{"compound": "wurtzite Al0.67Sc0.33N alloyed with Gd at 8.33% of the cation sites", "system": "fully relaxed, single Al28Sc16Gd4N48 SQS", "method": "HSE06 on r2SCAN+rVV10 geometries", "remark": "this method missed its lab check; 4f levels left out", "theoretical energy gap (counting any defect levels) [eV]": 4.2}
{"compound": "wurtzite GaN alloyed with Ca and Si at 16.7% and 16.7% of the cation sites, respectively", "system": "(0001) monodomain film, in-plane biaxial strain -2%, a single quasi-random Ga32Ca8Si8N48 configuration", "method": "r2SCAN meta-GGA", "remark": "not checked against measurements", "stiffness tensor element c11 [GPa]": 305, "stiffness tensor element c12 [GPa]": 141, "stiffness tensor element c13 [GPa]": 101, "stiffness tensor element c33 [GPa]": 308, "stiffness tensor element c44 [GPa]": 70}